Task: estimate the HISS result for a (100) slab of Sn2Rh2Sr [I4/mmm] (8.8 Å thin film).
Answer: work function 3.87 eV

Task: estimate the LDA result for a (101) slab of Zn2La3 [I4/mmm] (11.0 Å thin film).
Answer: work function 3.38 eV

Q: What does PBEsol give for a (010)-oriented slab of In6Mg5Sr (thickness ≈ 7 Å, indexed as {110} in the underlying tetragonal cell, Sn substituted for the outermost In)?
A: The work function is 4.04 eV.

Q: What does r2SCAN give for a (010) slab of Sc3SiSe2 [Immm] (10.8 Å thin film)?
A: The work function is 3.50 eV.

Task: estimate the HSE12 result for the (11-20) surface of SrCa2Zn2Ga2 [R-3m] (6.7 Å film).
Answer: work function 3.19 eV

Task: estimate the PBEsol result for a (110) slab of InAu2Mg3 [Pmc2_1] (7.9 Å thin film).
Answer: work function 3.96 eV

Q: What does r2SCAN give for a (001) film of La4GeSb (about 9 Å thick (on the ordered crystal's own axes), with P for the outermost Sb)?
A: The work function is 3.03 eV.

Q: What does HSE12 give for the (10-10) surface of Sc3RhGa3Si2 [P-62m] (5.7 Å film)?
A: The work function is 3.70 eV.

Q: What does BEEF-vdW give for a (010) slab of RuYSi [Pnma] (6.4 Å thin film)?
A: The work function is 3.89 eV.

Task: estimate the PBEsol result for a (001)-oriented slab of La5Mg6Sr (parent-cubic {110} orientation, with a thickness of about 8 Å).
Answer: work function 3.37 eV

Q: What does LDA give for a (111) slab of In2La6N [Fm-3m] (5.8 Å thin film)?
A: The work function is 3.14 eV.

Q: What does r2SCAN give for a (10-11) slab of Sn4NiPd2 [R-3m] (10.8 Å thin film)?
A: The work function is 4.46 eV.

Task: estimate the HSE06 result for a (001) slab of Sr8N4O [F-43m] (5.4 Å thin film).
Answer: work function 2.54 eV

Q: What does HSE06 give for a (100) slab of Y2Sc2CSn2 [I4/mmm] (11.2 Å thin film)?
A: The work function is 3.47 eV.

Q: What does r2SCAN give for the (101) surface of Fe4Pt5Ni4 [I4/m] (3.4 Å film)?
A: The work function is 4.62 eV.

Q: What does r2SCAN+SOC give for a (11-20) slab of Ga2AgAu2Sc [P-3m1] (6.7 Å thin film)?
A: The work function is 4.61 eV.

Task: estimate the HSE06 result for the (010) surface of Pd3Au4Cu [C2/m] (4.0 Å film).
Answer: work function 5.16 eV

Q: What does PBEsol give for the (010) surface of Cu7Zn2Ga2 [Imm2] (10.8 Å film)?
A: The work function is 4.44 eV.

Task: estimate the r2SCAN result for a (11-20) slab of ZnRhTi [P-3m1] (8.7 Å thin film).
Answer: work function 4.24 eV

Q: What does HSE06 give for a (0001) slab of In2Te [P-3m1] (16.6 Å thin film)?
A: The work function is 3.51 eV.

Task: estimate the r2SCAN+SOC result for a (100) slab of Ta2TiGe2 [P4/mbm] (10.1 Å thin film).
Answer: work function 4.32 eV

Q: What does r2SCAN give for a (110) slab of CuAu2Ta [P4mm] (4.1 Å thin film)?
A: The work function is 4.46 eV.

Task: estimate the r2SCAN+rVV10 result for a (10-10) slab of NiRhP [P-62m] (10.2 Å thin film).
Answer: work function 5.04 eV

Task: estimate the HISS result for a (110)-oriented slab of lanthanum monoxide (LaO) (approximately 10 Å thick) (remark: doubtful: this k-mesh is coarse for a metal).
Answer: work function 2.31 eV